DFT results

1. substitutional zirconium at the Hf site in the 180° polarization domain wall lying on (010) in Pca2_1 Hf₀.₅Zr₀.₅O₂, tetragonal pattern retained, polar layers in registry, alternating cation planes along c, -1% biaxial strain perpendicular to the polar axis, charge state 0, defect at fractional (0, 0, 0) of the non-polar parent, 53 Å² of wall area per defect, wall motion with oxygen remaining inside its cation tetrahedron: r2SCAN+rVV10 (remark: not checked against measurements) barrier for the wall to step through the defect (easier direction) 0.062 eV, barrier for the wall to step through the defect (harder direction) 0.100 eV, highest overall climb for the wall to pass the defect (easier direction) 0.125 eV, highest overall climb for the wall to pass the defect (harder direction) 0.132 eV, barrier for the same area of wall without the defect 0.097 eV
2. substitutional nitrogen at the O site in the 180° polarization domain wall lying on (010) in Pca2_1 HfO₂, with the tetragonal pattern reversed and the polar layers in register, which is locally Pbca, at -2% biaxial strain across the polar axis, charge -1, defect at (0.25, 0.75, 0.25) of the non-polar parent's cell, 3-fold O site, one defect per 52 Å² of wall, wall moving with oxygen crossing the cation plane: PBEsol on r2SCAN+rVV10 geometries (remark: not checked against measurements; uncorrected for its images' field, which can attract the wall) barrier for the wall to step through the defect (easier direction) 0.716 eV, barrier for the wall to step through the defect (harder direction) 0.747 eV, highest overall climb for the wall to pass the defect (easier direction) 0.759 eV, highest overall climb for the wall to pass the defect (harder direction) 0.789 eV
3. substitutional hafnium at the Zr site in the 180° polarization domain wall lying on (010) in Pca2_1 ZrO₂, same tetragonal distortion in both domains, no polar-layer offset, q = 0, defect at nonpolar parent coordinates (0, 0, 0), 54 Å² of DW per defect, DW motion without O leaving its cation tetrahedron: LDA on r2SCAN+rVV10 geometries (remark: not checked against measurements; may be far too low, as this method favours a form midway through the step) barrier for the wall to step through the defect (easier direction) 0.156 eV, barrier for the wall to step through the defect (harder direction) 0.199 eV, barrier for the same area of wall without the defect 0.174 eV